crystal; system; functional; remark; lower limit of log10 of the uptake-rate ratio Mo(110)/SiOCH at 250 °C; lower limit of log10 of the uptake-rate ratio Mo(110)/SiOCH at 350 °C; upper bound of log_10(r_Mo(110)/r_SiOCH), r = uptake rate, at 250 °C; upper bound of log_10(r_Mo(110)/r_SiOCH), r = uptake rate, at 350 °C
bare Mo(110) versus methylated amorphous SiO2 (a model of SiOCH), with 2.8 Si-CH3 and 1.4 OH per nm²; initial uptake of tricarbonyl(2,3-dimethylbutadiene)ruthenium with no inhibitor, precursor at 10 Pa; transition-state theory on rev-vdW-DF2//r2SCAN+rVV10 (no better than guessing on published processes); "this method missed its lab check on sticking probabilities; first steps on ideal surfaces, not a film's selectivity; one patch of a glass that a learned potential made; the limits are for a further step that takes 1 s or no time; the slab may have a lower form; this approach missed its lab check on selectivity; uptake on Mo(110) may be too high; uptake on SiOCH may be too low"; 12.6; 11.6; 15.0; 14.0